Simulation summary

aqueous [Sn(NO3)(H2O)3]⁺, seesaw, singlet, ligand bound by 1 O; ligand, in any protonation state: nitrate; B3LYP-D4/C-PCM with 12 explicit outer waters; average distance between Sn and the ligand's coordinating O: 2.360 angstrom; average Sn–O_w bond distance: 2.380 angstrom; count of donated hydrogen bonds to outer-sphere water: 6; H-bond count with outer waters (solute as acceptor): 3